compound & symmetry & functional & result \\
\hline
Ir$_2$SrAs$_2$ & I4/mmm, No. 139 & DFT-r2SCAN & mean Bader charge (Sr) 1.43 e; mean Bader charge (Ir) -0.49 e; mean Bader charge (As) -0.22 e \\
Bi$_2$Sn$_2$Au$_2$Pt & C2/m, No. 12 & DFT-r2SCAN & mean Bader charge (Pt) -1.05 e; mean Bader charge (Au) -0.63 e; mean Bader charge (Sn) 0.77 e; mean Bader charge (Bi) 0.39 e \\
AuNb$_5$Ti$_6$ & Immm, No. 71 & DFT-r2SCAN & mean Bader charge (Ti) 0.89 e; mean Bader charge (Nb) -0.65 e; mean Bader charge (Au) -2.05 e \\
Zn$_3$NiBa$_2$Ge$_4$ & P$\bar{4}$m2, No. 115 & DFT-r2SCAN & mean Bader charge (Ba) 1.22 e; mean Bader charge (Ni) -0.21 e; mean Bader charge (Zn) 0.06 e; mean Bader charge (Ge) -0.60 e \\
Zn$_4$Ir$_2$Ni & I4/mmm, No. 139 & DFT-r2SCAN & mean Bader charge (Ni) -0.10 e; mean Bader charge (Ir) -0.88 e; mean Bader charge (Zn) 0.46 e \\
AlPd$_2$Hf$_2$ & P4/mbm, No. 127 & DFT-r2SCAN & mean Bader charge (Hf) 1.68 e; mean Bader charge (Pd) -1.82 e; mean Bader charge (Al) 0.28 e \\
Pt$_2$Ni$_8$Sb & C2/m, No. 12 & DFT-r2SCAN & mean Bader charge (Ni) 0.10 e; mean Bader charge (Pt) -0.55 e; mean Bader charge (Sb) 0.32 e \\
AuBaF & Cmcm, No. 63 & r²SCAN+rVV10 & mean Bader charge (Ba) 1.57 e; mean Bader charge (Au) -0.71 e; mean Bader charge (F) -0.86 e \\